Computed values

PtNi3Si4 in R3, no. 146, at 6 GPa by DFT-LDA => change in volume -2.686 %